Calculated properties

| compound | symmetry | method | result |
|---|---|---|---|
| SrGa2Br6 | R3 | r2SCAN+rVV10 | electron density-of-states effective mass 1.3 m_e; 300 K effective density of conduction-band states NC 3.8e+19 per cm³; energy separation to the next conduction band 1.03 eV; effective mass of a hole (m*h) 3.4 m_e; m*_DOS,h 10 m_e; effective valence band density of states (300 K) 8.5e+20 per cm³ |
| Ga2CuNiY | I-4m2, #119 | r²SCAN | 4s-projected electron count per Ga site in the occupied bands 1.2; barycentre of the filled part of the Ga 4s band referenced to the Fermi energy -6.91 eV; 4p-projected electron count per Ga site in the occupied bands 2.6; barycentre of the filled part of the Ga 4p band referenced to the Fermi energy -2.80 eV |
| NpTlLiCl6 | P-31c, #163 | r2SCAN+rVV10 shifted to the HSE06 gap | RI at 589 nm (polarization ⊥ c) 1.85; refractive index along the c axis at 589 nm 1.86 |
| PtZrGe | F-43m, #216 | r²SCAN | electron effective mass 1.10 m_e |